First-principles data

orthorhombic Rh2Ca3Sb3 (#63) was studied in r2SCAN meta-GGA, where its electronic density of states N(EF) with SO coupling equals 0.45 per eV per atom.
tetragonal SnPt5Sb (#123) was studied in r2SCAN meta-GGA, where its electronic density of states N(EF) with SO coupling equals 0.45 per eV per atom.
Within r2SCAN meta-GGA, orthorhombic Ir2FeLa2 (#71) is found to have an electronic density of states N(EF) with SO coupling of 0.65 per eV per atom and an atomization energy per atom with SOC of 5.58 eV atom⁻¹.
Within r2SCAN meta-GGA, monoclinic ZnAu4Mg2 (#12) is found to have an electronic density of states N(EF) with SO coupling of 0.31 per eV per atom.
Within r2SCAN meta-GGA, TaNbAs2 (Imm2) is found to have an electronic density of states N(EF) with SO coupling of 0.05 per eV per atom.
tetragonal PtNiTi2 (#123) was studied in r2SCAN meta-GGA, where its electronic density of states N(EF) with SO coupling equals 0.75 per eV per atom and its atomization energy per atom with SOC equals 5.42 eV atom⁻¹.
Ni2Pt8Cu (C2/m) was studied in r2SCAN meta-GGA, where its electronic density of states N(EF) with SO coupling equals 0.92 per eV per atom and its atomization energy per atom with SOC equals 5.01 eV atom⁻¹.
orthorhombic PtRhCoV (#47) was studied in r2SCAN meta-GGA, where its electronic density of states N(EF) with SO coupling equals 0.69 per eV per atom and its atomization energy per atom with SOC equals 5.31 eV atom⁻¹.
Within r2SCAN meta-GGA, monoclinic Cu3PtRh (#12) is found to have an electronic density of states N(EF) with SO coupling of 0.62 per eV per atom and an atomization energy per atom with SOC of 4.47 eV atom⁻¹.
Within r2SCAN+U, tetragonal Mn2Ac2RaO7 (#139) is found to have an electronic density of states N(EF) with SO coupling of 0.08 per eV per atom.
Within r2SCAN meta-GGA, Ce2GdPt3Pb3 (Amm2) is found to have an electronic density of states N(EF) with SO coupling of 0.48 per eV per atom.
orthorhombic ZnCu2Pt (#59) was studied in r2SCAN meta-GGA, where its electronic density of states N(EF) with SO coupling equals 0.31 per eV per atom and its atomization energy per atom with SOC equals 3.87 eV atom⁻¹.
monoclinic Sn2CoY2 (#12) was studied in r2SCAN meta-GGA, where its electronic density of states N(EF) with SO coupling equals 0.42 per eV per atom.
monoclinic Pt6Sr2SiSb (#12) was studied in r2SCAN meta-GGA, where its electronic density of states N(EF) with SO coupling equals 0.40 per eV per atom.
Within r2SCAN meta-GGA, NbVW6 (P4/mmm) is found to have an electronic density of states N(EF) with SO coupling of 0.38 per eV per atom and an atomization energy per atom with SOC of 7.13 eV atom⁻¹.
Hf2ZnAl3 (P63/mmc) was studied in r2SCAN meta-GGA, where its electronic density of states N(EF) with SO coupling equals 0.45 per eV per atom and its atomization energy per atom with SOC equals 4.53 eV atom⁻¹.
Within r2SCAN meta-GGA, Remeika phase Sn13Rh4Nd3 is found to have an electronic density of states N(EF) with SO coupling of 0.31 per eV per atom.
Within r2SCAN meta-GGA, tetragonal Ga4Pt3RhLa2 (#115) is found to have an electronic density of states N(EF) with SO coupling of 0.57 per eV per atom.
Within r2SCAN meta-GGA, tetragonal Pt4Pd5Mg4 (#87) is found to have an electronic density of states N(EF) with SO coupling of 0.53 per eV per atom.
Within r2SCAN meta-GGA, Mn4Pd5Au (C2/m) is found to have an electronic density of states N(EF) with SO coupling of 0.18 per eV per atom.
Within r2SCAN meta-GGA, trigonal SnGa2Au2La (#164) is found to have an electronic density of states N(EF) with SO coupling of 0.40 per eV per atom.
Within r2SCAN meta-GGA, Ta3Nb6Rh (P21/m) is found to have an electronic density of states N(EF) with SO coupling of 0.94 per eV per atom and an atomization energy per atom with SOC of 6.72 eV atom⁻¹.
orthorhombic InCu2Pt3 (#65) was studied in r2SCAN meta-GGA, where its electronic density of states N(EF) with SO coupling equals 0.32 per eV per atom.
Within r2SCAN meta-GGA, CoPtSi (F-43m) is found to have an electronic density of states N(EF) with SO coupling of 0.40 per eV per atom and an atomization energy per atom with SOC of 5.29 eV atom⁻¹.
Within r2SCAN meta-GGA, orthorhombic Pu2NiNaS4 (#63) is found to have an electronic density of states N(EF) with SO coupling of 0.85 per eV per atom.
Within r2SCAN meta-GGA, orthorhombic SnRu6Hf5 (#71) is found to have an electronic density of states N(EF) with SO coupling of 0.07 per eV per atom.
Within r2SCAN meta-GGA, tetragonal Ga8AuY2 (#123) is found to have an electronic density of states N(EF) with SO coupling of 0.34 per eV per atom.
monoclinic CrW2V2 (#12) was studied in r2SCAN meta-GGA, where its electronic density of states N(EF) with SO coupling equals 0.57 per eV per atom and its atomization energy per atom with SOC equals 5.58 eV atom⁻¹.
Within r2SCAN+rVV10, orthorhombic CrGeTe3 (#36) is found to have an electronic density of states N(EF) with SO coupling of 0.36 per eV per atom.
Within r2SCAN meta-GGA, monoclinic Sn2AuCa2 (#12) is found to have an electronic density of states N(EF) with SO coupling of 0.29 per eV per atom.
orthorhombic Ir3Co3Nb2 (#47) was studied in r2SCAN meta-GGA, where its electronic density of states N(EF) with SO coupling equals 0.57 per eV per atom and its atomization energy per atom with SOC equals 6.07 eV atom⁻¹.
Within r2SCAN meta-GGA, cubic SnGaCu (#216) is found to have an electronic density of states N(EF) with SO coupling of 0.33 per eV per atom.